α-AlPO₄, -1% equibiaxial strain in (0001)
functional: DFT (PBE)
E(ε) − E(0): 0.778 meV atom⁻¹
average in-plane normal stress (+ tensile, − compressive): -0.693 GPa

hexagonal HgS (P6₃mc), +2% strain applied along the [112̄0] axis
functional: DFT (r2SCAN)
E(ε) − E(0): 1.284 meV atom⁻¹
uniaxial stress (tension positive): 0.861 GPa

orthorhombic PdNiSn₂ (Pmc2₁), +3% strain applied along the [010] axis
functional: DFT (PBEsol)
remark: doubtful
E(ε) − E(0): 2.761 meV atom⁻¹

rhombohedral Sc₃In₂N₅ (R3̄m), -2% strain applied along the [0001] axis
functional: PET-OMAD-S+D3(BJ) (machine-learned potential)
E(ε) − E(0): 4.792 meV atom⁻¹
uniaxial stress (tension positive): -6.611 GPa